formula, system, functional, remark, ΔE_TS (vs. separated reactants) [eV], surface reaction barrier starting from the adsorbed state [eV]
amorphous SiO2 with 4.1 OH per 100 Å² of surface, "reaction O-H* + Hf(NMe2)4 → O-Hf(NMe2)3* + HNMe2 (Hf(NMe2)4 = tetrakis(dimethylamido)hafnium) at a full inhibitor layer of butylphosphonic acid (bound by BuPO3H2 + OH* → PC4H10O3* + H2O; 3.4 per nm²), 1.45 nm² supercell", optB88-vdW//r2SCAN+rVV10, "not checked against measurements; from a constrained structure, not a true saddle; one patch of a glass that a learned potential made; the slab has a lower form", 3.64, 4.75